Computed values

formula; system; theory; remark; work function [eV]; change in work function from the unmodified surface [eV]
W(110) + 0.5 ML O (2×1, 3-fold hollow) + 10.6 Cl(ads) per nm²; surface unit cell of 1.13 nm²; r2SCAN+rVV10; "a rebuilt layer, which a real surface needn't reach; this method missed its lab check on level shifts"; 6.19; 1.06